[DFT-r2SCAN] Ti6IrIn (space group Pm-3): crystallographic density D_x = 7.42 g cm⁻³, energy relative to competing phases = 45 meV/atom, crystal binding energy relative to isolated atoms = 5.06 eV atom⁻¹, DOS at the Fermi level = 1.20 per eV per atom
[DFT-HSE06] VSbO4 (space group Cc): calculated E_gap = 2.33 eV